Calculated properties

r2SCAN shifted to the HSE06 gap gives Sr(N3)2 (Fddd) a long-wavelength refractive index of 1.86, an ε∞ of 3.47, a refractive index n (λ = 589 nm) of 1.91, a static electronic birefringence of 0.608, a birefringence at 589 nm of 0.670 and an Abbe value of 25.
r2SCAN+rVV10 shifted to the HSE06 gap predicts that Na2DySbTe4 (P2/m) has a long-wavelength refractive index of 3.23, an ε∞ of 10.4, a refractive index n (λ = 589 nm) of 4.60, a static electronic birefringence of 0.386, a birefringence at 589 nm of 1.433 and a threshold energy for direct absorption of 1 per micrometer of 1.88 eV.
r2SCAN+rVV10 shifted to the HSE06 gap gives AgGaTeS (I2_12_12_1, orthorhombic) a long-wavelength refractive index of 2.76, an ε∞ of 7.61, a refractive index n (λ = 589 nm) of 3.11, a static electronic birefringence of 0.042, a birefringence at 589 nm of 0.124 and a threshold energy for direct absorption of 1 per micrometer of 1.75 eV.
r2SCAN shifted to the HSE06 gap gives KNaPaF6 (P-3) a long-wavelength refractive index of 1.49, an ε∞ of 2.22, a refractive index n (λ = 589 nm) of 1.50, a static electronic birefringence of 0.012, a birefringence at 589 nm of 0.012 and an Abbe value of 79.
r2SCAN+rVV10 shifted to the HSE06 gap predicts that BaTeS3 (Pna21) has a long-wavelength refractive index of 2.63, an ε∞ of 6.90, a refractive index n (λ = 589 nm) of 3.12, a static electronic birefringence of 0.122, a birefringence at 589 nm of 0.319 and a threshold energy for direct absorption of 1 per micrometer of 2.10 eV.
r2SCAN+U+rVV10 shifted to the HSE06 gap predicts that Na4FeI6F (F-43m) has a long-wavelength refractive index of 1.87, an ε∞ of 3.50, a refractive index n (λ = 589 nm) of 2.26, a threshold energy for direct absorption of 1 per micrometer of 2.08 eV, a computed excess of the optical onset over the energy gap of 0.30 eV and a threshold energy for direct absorption of 10 per micrometer of 2.41 eV.
r2SCAN+rVV10 shifted to the HSE06 gap predicts that potassium bismuth neptunium sulfide (K2BiNpS4) (P2/m, monoclinic) has a long-wavelength refractive index of 2.45, an ε∞ of 6.00, a refractive index n (λ = 589 nm) of 2.72, a static electronic birefringence of 0.247, a birefringence at 589 nm of 0.461 and a threshold energy for direct absorption of 1 per micrometer of 1.91 eV.
r2SCAN+rVV10 shifted to the HSE06 gap predicts that Pb(O2)Br2 (C2/m, monoclinic) has a long-wavelength refractive index of 1.93, an ε∞ of 3.72, a refractive index n (λ = 589 nm) of 1.99, a static electronic birefringence of 0.130, a birefringence at 589 nm of 0.142 and an Abbe value of 20.
As measured, K2TiF6 (P-3m1) has a refractive index of 1.475 (at 589 nm). r2SCAN shifted to the HSE06 gap predicts that potassium hexafluorotitanate(IV) (P6_3mc, hexagonal) has a long-wavelength refractive index of 1.51, an ε∞ of 2.27, a refractive index n (λ = 589 nm) of 1.52, a static electronic birefringence of 0.011, a birefringence at 589 nm of 0.011 and an Abbe value of 59.
r2SCAN shifted to the HSE06 gap + spin-orbit coupling predicts that HfPoSe4 (P2/m) has a long-wavelength refractive index of 3.71, an ε∞ of 13.7, a refractive index n (λ = 589 nm) of 4.42, a static electronic birefringence of 0.864, a birefringence at 589 nm of 1.591 and a threshold energy for direct absorption of 1 per micrometer of 1.21 eV.
r2SCAN+rVV10 shifted to the HSE06 gap predicts that thallium silver iridium chloride (TlAg2IrCl6) (R-3, rhombohedral) has a long-wavelength refractive index of 2.03, an ε∞ of 4.11, a refractive index n (λ = 589 nm) of 2.09, a static electronic birefringence of 0.007, a birefringence at 589 nm of 0.011 and an Abbe value of 21.
r2SCAN+rVV10 shifted to the HSE06 gap gives C22H36CoN6O12 (P-1, triclinic) a long-wavelength refractive index of 1.63, an ε∞ of 2.65, a refractive index n (λ = 589 nm) of 1.65, a static electronic birefringence of 0.244, a birefringence at 589 nm of 0.264 and an Abbe value of 45.
r2SCAN shifted to the HSE06 gap gives LaY3S6 (P21/m) a long-wavelength refractive index of 2.47, an ε∞ of 6.09, a refractive index n (λ = 589 nm) of 2.63, a static electronic birefringence of 0.023, a birefringence at 589 nm of 0.029 and a threshold energy for direct absorption of 1 per micrometer of 2.62 eV.
r2SCAN shifted to the HSE06 gap predicts that barium bismuth iridium oxide (Ba2BiIrO6) (P-1, triclinic) has a long-wavelength refractive index of 3.07, an ε∞ of 9.45, a refractive index n (λ = 589 nm) of 2.37, a static electronic birefringence of 0.685, a birefringence at 589 nm of 0.731 and a threshold energy for direct absorption of 1 per micrometer of 1.31 eV.
r2SCAN shifted to the HSE06 gap predicts that CdGaON (Pca2_1, orthorhombic) has a long-wavelength refractive index of 2.25, an ε∞ of 5.06, a refractive index n (λ = 589 nm) of 2.44, a static electronic birefringence of 0.014, a birefringence at 589 nm of 0.195 and a threshold energy for direct absorption of 1 per micrometer of 1.67 eV.
r2SCAN+rVV10 shifted to the HSE06 gap predicts that Rb2PaI4Br2 (C2/m, monoclinic) has a long-wavelength refractive index of 1.82, an ε∞ of 3.32, a refractive index n (λ = 589 nm) of 1.86, a static electronic birefringence of 0.044, a birefringence at 589 nm of 0.050 and an Abbe value of 31.